Calculated properties

## monoclinic NiVO$_4$ (space group C2/m)
r2SCAN+rVV10 results
net spin moment: 0.17 μB per atom

## tetragonal LiCa$_2$NTe (space group P4/mmm), V$_{Te}^{0}$ center, 30-atom cell
r2SCAN0 results
computed width of the largest electronic gap close to E$_F$: 1.523 eV
computed energy separation between the highest filled and lowest empty states: 1.523 eV

## PtGaSi (space group P4/nmm)
r2SCAN results
unit-cell parameter a: 4.126 Å
lattice parameter c: 5.861 Å
density: 9.746 g/cm^3
mean distance to the closest neighbouring atom: 2.504 Å
minimum interatomic distance: 2.445 Å

## Sr2CoPtO6 (space group I4/m), (100) surface, 5.2 Å film
r2SCAN results
net spin moment: 0.11 μB per atom

## tetragonal Sc$_2$FeAl$_4$Si$_2$ (space group I4/mmm)
PBEsol results
remark: doubtful: it relaxed to a cell whose proportions differ from the given one's by over 8%
density of states within about 0.4 eV of the Fermi energy: 0.429 states/eV per atom

## tetragonal Mg$_2$AgGa$_8$ (space group P4/mmm)
r2SCAN results
density of states within about 0.4 eV of the Fermi energy: 0.338 states/eV per atom

## (110) cubic MgYAuCu surface (space group F$\bar{4}$3m), 9.5 Å film
HSE06 results
density of states within about 0.2 eV of the Fermi energy: 0.616 states/eV per atom

## orthorhombic TiW$_2$NbO$_8$ (space group Cmmm)
PBEsol results
bulk modulus K: 273 GPa